Simulation summary

| Crystal | Symmetry | Case | Theory | Result |
|---|---|---|---|---|
| ordered Si0.5Ge0.5 | P3m1, trigonal | -1% uniaxial deformation along [0001] | r²SCAN | volume 21.3 Å³/atom |
| NaLiNb2O6 | R3, rhombohedral | -1.2% equibiaxial strain in (0001) | GGA-PBEsol | volume 11.2 Å³/atom |
| SrS2 | I4/mcm | - | SevenNet-0 (machine-learned potential) | bulk modulus 42 GPa |
| ordered InP0.5As0.5 | Ima2, orthorhombic | - | GFN1-xTB (tight binding) | bulk modulus 60 GPa |